1. SnOs$_2$Zr (space group Fm$\bar{3}$m, no. 225): MS-B86bl cell volume per atom 17 Å³ per atom
2. Bi$_2$Zn$_2$Ba (space group P$\bar{3}$m1, no. 164): HSE06 (remark: doubtful: it includes the strain energy of another functional's geometry) E$_f$ -0.5 eV per atom
3. PdPtCo$_2$ (space group P4/mmm, no. 123): PBEsol+DMFT largest paramagnetic-state d-shell local moment at long times 1.796 μB, largest instantaneous d-shell magnetic moment 1.942 μB
4. Al$_2$CuTi$_2$ (space group R3m, no. 160), +2% [0001] uniaxial strain, lateral dimensions fixed: r²SCAN average nearest-neighbor distance ⟨d$_{NN}$⟩ 2.733 Å, shortest Al–neighbor distance in the first coordination shell 2.607 Å, longest center-to-vertex distance in the Al coordination polyhedron 2.888 Å
5. MnNbTa (space group Imma, no. 74): SevenNet-l3i5 (machine-learned potential) bulk modulus 211 GPa
6. GaIn$_5$Sb$_5$As (space group P3m1, no. 156): r²SCAN calculated energy band gap 0.0 eV
7. PdRuSc$_2$ (space group Fm$\bar{3}$m, no. 225), keeping the Sc$_2$RuNi lattice: r²SCAN near-Fermi-level density of states (DOS, window half-width ≈ 0.2 eV) 0.330 states/eV per atom, average band velocity magnitude at E$_F$ 5.302 10⁵ m/s
8. ReF$_6$ (space group R$\bar{3}$, no. 148): rev-vdW-DF2 magnetic moment 0.1 μB per atom
9. Nb$_3$Co$_2$Ge$_4$ (space group C2/m, no. 12): HSE06 magnetic moment 0.2 μB per atom
10. tetrataenite (NiFe): r²SCAN lowest zone-centre optic mode frequency (negative when imaginary) 210.2 cm^-1
11. MnCo2InN (space group P4/mmm): PBEsol bulk modulus 153 GPa
12. AuSn2Bi (space group P4/mmm): PET-OMat-S (machine-learned potential) E$_f$ 0.0 eV per atom
13. ZrTeClI (space group R3m, no. 160): HSE06+D3(BJ) E$_f$ -1.1 eV per atom
14. Al$_2$CrNb$_3$C$_2$ (space group P3m1, no. 156): rMGGAC near-Fermi-level density of states (DOS, window half-width ≈ 0.2 eV) 0.385 states/eV per atom
15. Pt$_3$Ta$_2$S$_6$Se$_4$ (space group P3m1, no. 156): OFR2 near-Fermi-level density of states (DOS, window half-width ≈ 0.4 eV) 0.278 states/eV per atom
16. Ag$_3$LiNaKP$_2$ (space group R3m, no. 160): vdW-DF-cx m$_h$* (harmonic average over directions) 0.217 mₑ
17. Al$_2$Pt$_2$FeMnTi$_2$ (space group P$\bar{4}$m2, no. 115): LDA calculated energy band gap 0.0 eV
18. Zr$_4$NO (space group I4$_1$md, no. 109), -3% [001] uniaxial strain: r²SCAN total energy per atom referenced to zero strain 14.90 meV atom⁻¹, longitudinal stress in uniaxial tension (+) or compression (−) -10.00 GPa
19. ZnNb$_4$C$_2$As (space group P$\bar{6}$m2, no. 187), (0001) in-plane biaxial strain of +1.5%, no out-of-plane cell relaxation: r²SCAN average nearest-neighbor distance ⟨d$_{NN}$⟩ 2.354 Å, shortest Nb–neighbor distance in the first coordination shell 2.196 Å, longest center-to-vertex distance in the Nb coordination polyhedron 2.257 Å
20. Zn2HgSe3 (space group P1), on the lattice of Zn2HgS3: r²SCAN (remark: doubtful) m$_h$* (harmonic average over directions) 0.669 mₑ
21. ZrVSnS6 (space group P3m1): r2SCAN+rVV10 cell volume per atom 21 Å³ per atom
22. Zr2FeIr2CoAl2 (space group P-4m2): MACE-MPA-0 (machine-learned potential) lowest zone-centre optic mode frequency (negative when imaginary) 92.76 cm^-1
23. Tl3SeO4F (space group I4/mcm), +2.4% uniaxial strain along [001]: r²SCAN calculated energy band gap 3.2 eV
24. InNiZrLi (space group P4/nmm, no. 129): SG4 near-Fermi-level density of states (DOS, window half-width ≈ 0.4 eV) 0.582 states/eV per atom, relative energy vs. F$\bar{4}$3m ordering 211.2 meV atom⁻¹
25. CoFe$_7$ (space group I4/mmm, no. 139): r²SCAN cell volume per atom 12 Å³ per atom
26. NiV$_6$P (space group P3, no. 143): r²SCAN E$_f$ -0.4 eV per atom
27. Ni$_2$MgO$_4$ (space group Fd$\bar{3}$m, no. 227): r²SCAN near-Fermi-level density of states (DOS, window half-width ≈ 0.4 eV) 0.456 states/eV per atom, spin polarization around the Fermi energy 99.95 %, maximum local spin moment 0.956 μB
28. Au$_4$Y$_4$SiGe$_3$ (space group Cm, no. 8), under biaxial strain of -1.2% in the (010) plane: r²SCAN longest center-to-vertex distance in the Si coordination polyhedron 2.536 Å, perpendicular strain ε$_⊥$ along the (010) normal 1.066 %
29. SnCdPb$_2$Te$_4$ (space group Cmmm, no. 65): r²SCAN a 9.020 Å, lattice constant b 12.78 Å, unit cell dimension c 4.530 Å, D$_{calc}$ 7.355 g/cm³, average nearest-neighbor distance ⟨d$_{NN}$⟩ 3.165 Å
30. SnCoTl$_2$Te$_4$ (space group I$\bar{4}$2m, no. 121): r²SCAN maximum local spin moment 2.351 μB
31. wurtzite HgSe (space group P63mc): HSE06 (remark: doubtful: it includes the strain energy of another functional's geometry) E$_f$ -0.3 eV per atom; vs lab value: HgSe (sphalerite, F-43m): formation enthalpy -59.413 kJ/mol (298 K)
32. SnZn$_8$ (space group I4/mmm, no. 139): PBEsol (remark: without LO-TO splitting) maximum zone-center phonon frequency (no LO-TO splitting) 169 cm^-1